[HSE06] Ag2SnTe2S [Cmc21]: calculated bandgap energy = 0.58 eV